[LDA] AgF (silver fluoride), 2D slab, under an in-plane biaxial strain of +1%: work function = 7.77 eV
[LDA] NbMoS4, sheet, +4% biaxial strain in its plane: work function = 6.39 eV
[LDA] S3 Se1 Sn1 W1, 2D slab (remark: doubtful): work function = 5.73 eV
[GGA-PBEsol] MoTe2 (molybdenum ditelluride), 2D slab: work function = 4.50 eV
[r²SCAN+rVV10] InC12, sheet, on the lattice of LiC12 (remark: doubtful): work function = 3.60 eV
[r²SCAN] AmOBr, sheet (remark: doubtful): work function = 5.66 eV
[r²SCAN] C12 Li1, 2D slab: work function = 3.29 eV
[LDA] Re1 S3 Se1 W1, 2D slab, uniaxial strain of -1% parallel to the shortest primitive vector (remark: doubtful): work function = 4.44 eV
[LDA] O6 Os1 Re1, 2D slab (remark: doubtful): work function = 6.18 eV
[LDA] ZrSiTe (zirconium silicon telluride), 2D slab, uniaxial strain of +3% parallel to the shortest primitive vector: work function = 4.97 eV
[LDA] S1 Se3 Sn1 Zr1, 2D slab, in-plane uniaxial ε = +1%, ⊥ shortest lattice translation (remark: doubtful): work function = 6.00 eV
[GGA-PBEsol] Co1 H2 O2, 2D slab, UUD spin structure: work function = 1.76 eV
[rSCAN] WMoTe4, sheet: work function = 4.74 eV
[r²SCAN+SOC] Mo1 Re1 Se4, 2D slab, uniaxial strain of +0.5% parallel to the shortest primitive vector: work function = 4.41 eV
[LDA] ordered GeS1.5Te0.5, 2D slab, under an in-plane biaxial strain of +0.8%: work function = 5.49 eV
[r²SCAN] Re1 Se1 Te1, 2D slab: work function = 4.41 eV
[LDA] CoI2 (cobalt(II) iodide), 2D slab, lattice fixed to that of CdI2 (remark: doubtful): work function = 5.19 eV
[GGA-PBEsol] ordered Hf0.25Zr0.25Ti0.5Se2, 2D slab, in-plane uniaxial ε = +1%, ⊥ shortest lattice translation: work function = 5.33 eV
[mBEEF] Nb2S3Te, sheet, +1.6% uniaxial strain along a shortest lattice vector, other dimensions held (remark: doubtful): work function = 6.14 eV
[r²SCAN] C12 Na1, 2D slab (remark: doubtful): work function = 3.21 eV
[HSE] Ge1 Se1 Te1, 2D slab (remark: doubtful: this k-mesh is coarse for a metal): work function = 5.33 eV
[LDA] Sn2SeTe, sheet, on the lattice of Ge2SeTe: work function = 3.56 eV
[LDA] Hf1 S2 Se2 Ta1, 2D slab: work function = 5.24 eV
[GGA-PBEsol] TaS2 (tantalum disulfide), 2D slab: work function = 5.10 eV
[GGA-PBEsol] Se6 Sn2 Ti1, 2D slab, under an in-plane biaxial strain of +1%: work function = 5.76 eV
[r²SCAN] Se4 Sn1 Zr1, 2D slab, under an in-plane biaxial strain of -1%: work function = 6.11 eV
[optB88-vdW] Co1 Fe1 I1 P1, 2D slab (remark: doubtful): work function = 3.19 eV
[LDA] VOCl (vanadium(III) oxychloride), 2D slab, under an in-plane biaxial strain of +4.8%: work function = 5.59 eV
[WC] TiCl3 (titanium trichloride), 2D slab: work function = 5.05 eV
[LDA] ZrSe2 (zirconium diselenide), 2D slab, lattice fixed to that of ZrS2 (remark: doubtful): work function = 5.48 eV
[rev-vdW-DF2] Ga2Sb2STe5, sheet (remark: doubtful): work function = 4.88 eV
[GGA-PBEsol] Ag1 Ga2 S5 Sb1, 2D slab, under an in-plane biaxial strain of +1% (remark: doubtful: the k-mesh, or the interpolation on it, may be too coarse): work function = 4.03 eV